DFT results

GaVI₂Br(001) (Pnma)
functional: band alignment (HSE06, as a correction to r²SCAN+rVV10)
lowest barrier to carrier injection from silicon with the HSE06 hybrid functional: 0.06 eV
energy barrier for hole transfer from silicon at the most stable face with the HSE06 hybrid functional: 0.06 eV
HSE06 conduction band offset at the most stable surface relative to Si: 1.29 eV